Computed values

TaYAs (space group I4/mmm) was studied in r²SCAN+SOC, where its calculated energy band gap equals 0.00 eV.